p(2×2)-O/Pt(111) (0.25 ML, fcc hollow), Cl atom (bonded to Pt of the surface) of reacted SiMe3Cl (split into C3H9Si (on O) and Cl (on Pt)), 0.94 nm⁻² coverage
functional: r2SCAN on r2SCAN+rVV10 geometries
remark: other products may be lower
ground-state Bader charge of Cl: -0.41 e
Bader charge of Cl with the core hole (hole charge included): 0.04 e
core-hole-induced increase in the adsorbate's Bader electron count (overestimates CT): 0.56

In-Zn-O in the amorphous phase (In:Zn at. ratio 2:1), Zn atom (with a share of the trapped electrons; neighbours O at 2.01, 2.04 and 2.09 Å; nearest metal In at 2.84 Å; 1.75 Å from the defect) at an O vacancy holding one H (charge -1; as H on metal; the missing O was bonded to 2 In and 2 Zn; nearest metals Zn at 1.8 Å, In at 1.8 Å, Zn at 2.3 Å, In at 2.3 Å and Zn at 3.3 Å)
functional: HSE06 ΔSCF on r2SCAN geometries
remark: not checked against measurements; a learned potential made the glass; the structure isn't a minimum in HSE06; it may ionize in a larger cell; metals trap two of the electrons, and in HSE06 such forms are almost never as stable as charge +1; without the cell's charged background, about 0.2 eV higher per unit of positive charge
Zn 2p binding energy relative to the average for zinc in the defect-free film: -0.22 eV